amorphous InGaZnO4 of low density (5.53 g/cm³), O atom (bonded to 3 In and 1 Ga at 1.95 to 2.19 Å), defect-free, quenched sample 3 by LAK on r²SCAN geometries (remark: such values missed their lab check; a learned potential made the glass) -> ¹⁷O quadrupolar coupling constant C_Q -2.37 MHz
amorphous In-Ga-Zn-O (In:Ga:Zn = 1:3:2), O atom (neighbours Ga at 1.85 Å (which has 4 O), Ga at 1.93 Å (4 O), Zn at 1.97 Å (4 O); 3.58 Å from the defect) at an O vacancy holding one H (charge -1; as H on metal; the missing O was bonded to 2 In and 1 Ga; nearest metals Ga at 1.8 Å, In at 1.8 Å, In at 2.0 Å, Ga at 3.2 Å and Ga at 3.2 Å) by LAK on r²SCAN geometries (remark: such values missed their lab check; a learned potential made the glass; it may ionize in a larger cell; metals trap two of the electrons, and in HSE06 such forms are almost never as stable as charge +1) -> ¹⁷O quadrupolar coupling constant C_Q 4.47 MHz, ηQ 0.47
amorphous In-Ga-Zn-O (In:Ga:Zn = 4:2:3), O atom (bonded to 2 In and 2 Zn; 3.59 Å from the defect) at an O vacancy holding one H (charge -1; as H on metal; the missing O was bonded to 2 In and 2 Ga; nearest metals In at 1.5 Å, Zn at 1.7 Å, In at 2.3 Å, Ga at 2.8 Å and Ga at 3.7 Å) by LAK on r²SCAN geometries (remark: such values missed their lab check; a learned potential made the glass; metals trap two of the electrons, and in HSE06 such forms are almost never as stable as charge +1) -> ¹⁷O quadrupolar coupling constant C_Q -2.08 MHz
amorphous In-Ga-Zn-O (In:Ga:Zn = 2:1:1), O atom (bonded to 1 In, 1 Ga and 2 Zn; 2.67 Å from the defect) at an O vacancy (charge +2; the missing O was bonded to 2 In and 1 Ga; nearest metals In at 2.2 Å, Ga at 2.7 Å, Zn at 2.7 Å, In at 2.7 Å and Zn at 3.0 Å) by DFT-r2SCAN (remark: such values missed their lab check; a learned potential made the glass) -> ¹⁷O quadrupolar coupling constant C_Q -1.65 MHz, ηQ 0.48
amorphous In-Ga-Zn-O (In:Ga:Zn = 3:1:2), O atom (bonded to 3 In and 1 Zn; 3.29 Å from the defect) at interstitial H (charge +1; as a hydroxyl; nearest metals Zn at 2.4 Å, In at 2.7 Å, In at 2.7 Å, In at 2.7 Å and Ga at 3.4 Å) by HSE06 on r²SCAN geometries (remark: such values missed their lab check; a learned potential made the glass) -> ¹⁷O quadrupolar coupling constant C_Q 3.71 MHz
amorphous In-Ga-O with In:Ga = 1:1, O atom (bonded to 3 Ga; 3.03 Å from the defect) at an O vacancy holding one H (charge +1; as H on metal; the missing O was bonded to 1 In and 2 Ga; nearest metals Ga at 1.8 Å, Ga at 2.2 Å, In at 2.5 Å, Ga at 2.8 Å and In at 3.6 Å) by LAK on r²SCAN geometries (remark: such values missed their lab check; a learned potential made the glass) -> ¹⁷O quadrupolar coupling constant C_Q 3.90 MHz
amorphous In-Zn oxide (In:Zn = 1:1), O atom (bonded to 4 In; 2.81 Å from the defect) at interstitial H (charge +1; as a hydroxyl; nearest metals In at 2.6 Å, Zn at 2.6 Å, In at 2.7 Å, In at 2.9 Å and In at 3.0 Å) by LAK on r²SCAN geometries (remark: such values missed their lab check; a learned potential made the glass; includes a lasting rearrangement of the glass) -> ¹⁷O quadrupolar coupling constant C_Q 2.87 MHz
amorphous In-Zn-O with In:Zn = 1:3, O atom (bonded to 4 Zn at 1.96 to 2.18 Å), undefected host, quenched structure no. 4 by HSE06 on r²SCAN geometries (remark: such values missed their lab check; a learned potential made the glass) -> ¹⁷O quadrupolar coupling constant C_Q 3.08 MHz
amorphous In-Ga-Zn oxide (In:Ga:Zn = 2:3:1), O atom (bonded to 1 In and 2 Ga at 1.83 to 2.16 Å), defect-free, quenched sample 1 by HSE06 on r²SCAN geometries (remark: such values missed their lab check; a learned potential made the glass; the sign means little, as η is near 1) -> ¹⁷O quadrupolar coupling constant C_Q 3.89 MHz
amorphous In-Ga-Zn-O (In:Ga:Zn = 10:1:1), O atom (bonded to 3 In at 2.06 to 2.19 Å), undefected host, quenched structure no. 2 by r²SCAN with semicore states (remark: such values missed their lab check; a learned potential made the glass) -> ¹⁷O quadrupolar coupling constant C_Q 5.84 MHz
amorphous In-Ga-Zn-O (In:Ga:Zn = 5:1:3), O atom (bonded to 1 In and 3 Zn; 3.24 Å from the defect) at an O vacancy holding one H (charge +1; as H on metal; the missing O was bonded to 1 Ga and 2 Zn; nearest metals Ga at 1.8 Å, Zn at 2.0 Å, Zn at 2.3 Å, Zn at 2.9 Å and Zn at 3.2 Å) by HSE06 on r²SCAN geometries (remark: such values missed their lab check; a learned potential made the glass; the sign means little, as η is near 1) -> ¹⁷O quadrupolar coupling constant C_Q -4.60 MHz
amorphous In-Ga-Zn-O (In:Ga:Zn = 3:1:1), O atom (bonded to 4 In; 2.96 Å from the defect) at an O vacancy holding two H (charge 0; as two H on metals; the missing O was bonded to 3 In; nearest metals In at 2.0 Å, In at 2.2 Å, In at 2.5 Å, Zn at 2.6 Å and In at 3.6 Å) by HSE06 on r²SCAN geometries (remark: such values missed their lab check; a learned potential made the glass) -> ¹⁷O quadrupolar coupling constant C_Q -2.21 MHz